Computed values

With r2SCAN+rVV10, we obtain for a monoclinic ScSe₃(102) slab in P2₁/m, monoclinic a WF of 5.67 eV.

With r2SCAN, we obtain for a tetragonal Zr₄RuPd(110) slab in I422, tetragonal a WF of 3.10 eV.

With r2SCAN, we obtain for a monoclinic Zr₃AsTe₃(100) slab in P2₁/m, monoclinic a WF of 4.40 eV.

Calculations on an orthorhombic AuSi(110) slab in Cmcm, orthorhombic with r2SCAN yield a WF of 4.33 eV.